Calculated properties

Sc4HfAl5 (space group P4/mmm) by DFT-r2SCAN -> sizes of spin moments (with spin-orbit coupling, Sc) 0.25 μB
K2PbNpCl8 (space group P2/m) by r²SCAN+rVV10 -> sizes of spin moments (with spin-orbit coupling, Np) 2.77 μB, net spin moment (with spin-orbit coupling) 2.88 μB per formula unit
tetragonal Gd2RuOsP2O2 (space group P-4m2, tetragonal) by DFT-r2SCAN -> sizes of spin moments (with spin-orbit coupling, Gd) 6.82 μB
monoclinic SrCePuN3 (space group P21/m, monoclinic) by DFT-r2SCAN -> sizes of spin moments (with spin-orbit coupling, Ce) 0.27 μB, sizes of spin moments (with spin-orbit coupling, Pu) 3.82 μB, sizes of spin moments (with spin-orbit coupling, N) 0.10 μB, net spin moment (with spin-orbit coupling) 4.84 μB per formula unit
orthorhombic CsMnThS3 (space group Cmcm, orthorhombic) by r²SCAN+rVV10 -> sizes of spin moments (with spin-orbit coupling, Mn) 3.70 μB, net spin moment (with spin-orbit coupling) 4.00 μB per formula unit
monoclinic CoRhPt (space group C2/m, monoclinic) by DFT-r2SCAN -> sizes of spin moments (with spin-orbit coupling, Co) 2.28 μB, sizes of spin moments (with spin-orbit coupling, Rh) 0.86 μB, sizes of spin moments (with spin-orbit coupling, Pt) 0.36 μB, net spin moment (with spin-orbit coupling) 3.36 μB per formula unit
monoclinic TlAg2RuCl8 (space group P2/m, monoclinic) by r²SCAN+rVV10 -> sizes of spin moments (with spin-orbit coupling, Ru) 0.72 μB
tetragonal MoCrIr2 (space group P4/mmm, tetragonal) by DFT-r2SCAN -> sizes of spin moments (with spin-orbit coupling, Mo) 0.16 μB, sizes of spin moments (with spin-orbit coupling, Cr) 2.65 μB
cubic HfFe4Ir (space group F-43m, cubic) by DFT-r2SCAN -> sizes of spin moments (with spin-orbit coupling, Hf) 0.34 μB, sizes of spin moments (with spin-orbit coupling, Fe) 2.71 μB, sizes of spin moments (with spin-orbit coupling, Ir) 0.81 μB, net spin moment (with spin-orbit coupling) 10.68 μB per formula unit
monoclinic Fe4Rh2Pd2Pt (space group C2/m, monoclinic) by DFT-r2SCAN -> sizes of spin moments (with spin-orbit coupling, Fe) 3.30 μB, sizes of spin moments (with spin-orbit coupling, Rh) 0.87 μB, sizes of spin moments (with spin-orbit coupling, Pd) 0.35 μB, sizes of spin moments (with spin-orbit coupling, Pt) 0.42 μB, net spin moment (with spin-orbit coupling) 15.49 μB per formula unit
monoclinic Pb2MnUO6 (space group C2/m, monoclinic) by r²SCAN+U -> sizes of spin moments (with spin-orbit coupling, Mn) 4.22 μB, sizes of spin moments (with spin-orbit coupling, U) 0.15 μB, net spin moment (with spin-orbit coupling) 4.98 μB per formula unit
FePaV2O8 (space group Cm) by r²SCAN+U -> sizes of spin moments (with spin-orbit coupling, Fe) 3.42 μB, net spin moment (with spin-orbit coupling) 3.00 μB per formula unit
cubic Ti6IrIn (space group Pm-3, cubic) by DFT-r2SCAN -> sizes of spin moments (with spin-orbit coupling, Ti) 0.29 μB
cubic Ra2CoReO6 (space group Fm-3m, cubic) by r²SCAN+U -> sizes of spin moments (with spin-orbit coupling, Co) 2.61 μB, sizes of spin moments (with spin-orbit coupling, Re) 0.39 μB, net spin moment (with spin-orbit coupling) 2.04 μB per formula unit
hexagonal Hf3Ti2Ir3 (space group P63/mcm, hexagonal) by DFT-r2SCAN -> sizes of spin moments (with spin-orbit coupling, Ti) 0.24 μB
orthorhombic Co3Pd3Pt2 (space group Cmmm, orthorhombic) by DFT-r2SCAN -> sizes of spin moments (with spin-orbit coupling, Co) 2.24 μB, sizes of spin moments (with spin-orbit coupling, Pd) 0.30 μB, sizes of spin moments (with spin-orbit coupling, Pt) 0.42 μB, net spin moment (with spin-orbit coupling) 8.07 μB per formula unit